Within DFT (r2SCAN), monoclinic AlGa2BP4 (Cm, #8) (remark: doubtful: the result may have an error that comes from the set-up or the analysis) is found to have a first-shell ⟨d⟩ at the P site of 2.234 Å. In3BP4 (Pm) was studied in DFT-PBE, where its first-shell ⟨d⟩ at the P site equals 2.384 Å. monoclinic TaPO (C2/m, #12) was studied in DFT-PBEsol, where its first-shell ⟨d⟩ at the P site equals 2.482 Å.